1. Mo (molybdenum), pressurized to 1.5 GPa: PW91+SOC density of states within about 0.2 eV of the Fermi level 0.623 states/eV per atom, mean Fermi velocity 7.904 10⁵ m/s
2. TiMgCl3 (Cmcm, #63): PBE (remark: doubtful) density of states within about 0.2 eV of the Fermi level 0.287 states/eV per atom, spin polarisation near the Fermi level 84.80 %
3. Si4GeC3 (P-43m, #215): r2SCAN (remark: doubtful) density of states within about 0.2 eV of the Fermi level 0.085 states/eV per atom
4. FeB-type NiY, pressurized to 5 GPa: WC density of states within about 0.2 eV of the Fermi level 0.709 states/eV per atom